DFT results

| formula | symmetry | system | theory | true tensile stress (at 15% tensile strain) [GPa] |
|---|---|---|---|---|
| Mo | #229 | ordered Li-for-Mo substitution (1 per 16 Mo sites), neutral Mo15Li cell of symmetry Pm-3m, in tension along [100], other stresses relaxed | DFT (PBEsol) | 25.5 |